{"compound": "Ni5Ga2Sb", "space_group": "I4/mmm", "system": "(100) surface, 3.7 Å film", "method": "r2SCAN meta-GGA", "nearest-neighbor distance averaged over all atoms [Å]": 2.420, "slab thickness between the outermost nuclei [Å]": 2.646, "shortest interatomic contact [Å]": 2.410}
{"compound": "intermetallic Hf3RhCo2", "space_group": "Cmmm, orthorhombic", "system": "(100) surface, 4.5 Å film", "method": "r2SCAN meta-GGA", "nearest-neighbor distance averaged over all atoms [Å]": 2.540, "slab thickness between the outermost nuclei [Å]": 2.394, "shortest interatomic contact [Å]": 2.509}
{"compound": "NiSn2", "space_group": "Pnma", "system": "(100) surface, 10.1 Å film", "method": "r2SCAN meta-GGA", "nearest-neighbor distance averaged over all atoms [Å]": 2.556, "slab thickness between the outermost nuclei [Å]": 8.890, "shortest interatomic contact [Å]": 2.431}
{"compound": "Cu2GeS3", "space_group": "Imm2, orthorhombic", "system": "(100) surface, 9.4 Å film", "method": "r2SCAN meta-GGA", "nearest-neighbor distance averaged over all atoms [Å]": 2.222, "slab thickness between the outermost nuclei [Å]": 8.111, "shortest interatomic contact [Å]": 2.170}
{"compound": "UOS", "space_group": "P4/nmm", "system": "(100) surface, 7.5 Å film", "method": "DFT (PBEsol)", "nearest-neighbor distance averaged over all atoms [Å]": 2.359, "slab thickness between the outermost nuclei [Å]": 5.913, "shortest interatomic contact [Å]": 2.117}
{"compound": "ordered W0.5Mo0.5S2", "space_group": "Cmm2, orthorhombic", "system": "nanosheet, 3 layers", "method": "r2SCAN+D3(BJ)", "nearest-neighbor distance averaged over all atoms [Å]": 2.400, "distance between the outermost atomic planes [Å]": 15.70, "average interlayer spacing [Å]": 6.292}
{"compound": "intermetallic HfNiGa", "space_group": "P-62m, hexagonal", "system": "(10-10) surface, 11.8 Å film", "method": "r2SCAN meta-GGA", "nearest-neighbor distance averaged over all atoms [Å]": 2.530, "slab thickness between the outermost nuclei [Å]": 10.35, "shortest interatomic contact [Å]": 2.443}
{"compound": "CaMgP", "space_group": "I4/mmm", "system": "(100) surface, 10.2 Å film", "method": "r2SCAN meta-GGA", "nearest-neighbor distance averaged over all atoms [Å]": 2.797, "slab thickness between the outermost nuclei [Å]": 8.730, "shortest interatomic contact [Å]": 2.633}
{"compound": "CuSn2", "system": "(001) film, about 12 Å thick, with In for the outermost Sn", "method": "DFT (PBEsol)", "nearest-neighbor distance averaged over all atoms [Å]": 2.683, "distance between the outermost atomic planes [Å]": 10.31, "substituent–host nearest-neighbor distance in the film [Å]": 2.841}
{"compound": "BaNb2O6 (barium niobium oxide)", "space_group": "C2/m, monoclinic", "system": "(010) surface, 7.8 Å film", "method": "HSE06 hybrid DFT", "nearest-neighbor distance averaged over all atoms [Å]": 1.924, "slab thickness between the outermost nuclei [Å]": 6.379, "shortest interatomic contact [Å]": 1.766}
{"compound": "intermetallic V4Al3", "space_group": "I4/mmm, tetragonal", "system": "(100) surface, 4.7 Å film", "method": "r2SCAN meta-GGA", "nearest-neighbor distance averaged over all atoms [Å]": 2.495, "slab thickness between the outermost nuclei [Å]": 3.160, "shortest interatomic contact [Å]": 2.357}
{"compound": "BiAs3 (bismuth arsenide)", "space_group": "R-3m, rhombohedral", "system": "(0001) surface, 3.7 Å film", "method": "DFT (PBEsol)", "nearest-neighbor distance averaged over all atoms [Å]": 2.612, "slab thickness between the outermost nuclei [Å]": 1.490, "shortest interatomic contact [Å]": 2.531}
{"compound": "intermetallic BaRhCu2", "space_group": "R-3m, rhombohedral", "system": "(11-20) surface, 8.5 Å film", "method": "r2SCAN meta-GGA", "nearest-neighbor distance averaged over all atoms [Å]": 2.586, "slab thickness between the outermost nuclei [Å]": 6.745, "shortest interatomic contact [Å]": 2.429}
{"compound": "LiRuO3 (lithium ruthenium oxide)", "space_group": "Pnma, orthorhombic", "system": "(100) surface, 10.3 Å film", "method": "r2SCAN meta-GGA", "nearest-neighbor distance averaged over all atoms [Å]": 1.854, "slab thickness between the outermost nuclei [Å]": 10.12, "shortest interatomic contact [Å]": 1.737}
{"compound": "Sc3C", "space_group": "R-3m", "system": "(11-20) surface, 6.5 Å film", "method": "r2SCAN meta-GGA", "nearest-neighbor distance averaged over all atoms [Å]": 2.353, "slab thickness between the outermost nuclei [Å]": 4.943, "shortest interatomic contact [Å]": 2.095}
{"compound": "intermetallic NiPt", "space_group": "P3m1, trigonal", "system": "(11-20) surface, 5.3 Å film", "method": "DFT (PBEsol)", "nearest-neighbor distance averaged over all atoms [Å]": 2.446, "slab thickness between the outermost nuclei [Å]": 4.013, "shortest interatomic contact [Å]": 2.333}
{"compound": "CrB-type VB", "space_group": "Cmcm, orthorhombic", "system": "(100) surface, 4.5 Å film", "method": "r2SCAN meta-GGA", "nearest-neighbor distance averaged over all atoms [Å]": 1.951, "slab thickness between the outermost nuclei [Å]": 2.875, "shortest interatomic contact [Å]": 1.716}
{"compound": "intermetallic FeCo2Pt", "space_group": "P4mm, tetragonal", "system": "(110) surface, 7.4 Å film", "method": "DFT (PBEsol)", "nearest-neighbor distance averaged over all atoms [Å]": 2.404, "slab thickness between the outermost nuclei [Å]": 5.692, "shortest interatomic contact [Å]": 2.301}
{"compound": "PtFeO2", "system": "(11-20) film, about 8 Å thick (on the ordered crystal's own axes), with Ni for the outermost Fe", "method": "DFT (PBEsol)", "nearest-neighbor distance averaged over all atoms [Å]": 1.911, "distance between the outermost atomic planes [Å]": 6.974, "substituent–host nearest-neighbor distance in the film [Å]": 1.867}
{"compound": "ZrNiSi2 (zirconium nickel silicide)", "space_group": "Cmcm, orthorhombic", "system": "(001) surface, 7.6 Å film", "method": "r2SCAN meta-GGA", "nearest-neighbor distance averaged over all atoms [Å]": 2.387, "slab thickness between the outermost nuclei [Å]": 6.012, "shortest interatomic contact [Å]": 2.185}
{"compound": "MgLaNi2Si2 (magnesium lanthanum nickel silicide)", "space_group": "P-3m1, trigonal", "system": "(11-20) surface, 6.1 Å film", "method": "r2SCAN meta-GGA", "nearest-neighbor distance averaged over all atoms [Å]": 2.465, "slab thickness between the outermost nuclei [Å]": 4.512, "shortest interatomic contact [Å]": 2.259}
{"compound": "Sr2CdSb2", "space_group": "Cmc21", "system": "(100) surface, 9.5 Å film", "method": "HSE06 hybrid DFT", "nearest-neighbor distance averaged over all atoms [Å]": 3.001, "slab thickness between the outermost nuclei [Å]": 7.698, "shortest interatomic contact [Å]": 2.805}
{"compound": "intermetallic Y2Co2Ga", "space_group": "Cmmm, orthorhombic", "system": "(100) surface, 5.6 Å film", "method": "DFT (PBEsol)", "nearest-neighbor distance averaged over all atoms [Å]": 2.476, "slab thickness between the outermost nuclei [Å]": 3.634, "shortest interatomic contact [Å]": 2.260}
{"compound": "Ca2VO4 (calcium vanadium oxide)", "space_group": "Pbam, orthorhombic", "system": "(010) surface, 4.6 Å film", "method": "HSE06 hybrid DFT", "nearest-neighbor distance averaged over all atoms [Å]": 1.993, "slab thickness between the outermost nuclei [Å]": 3.243, "shortest interatomic contact [Å]": 1.828}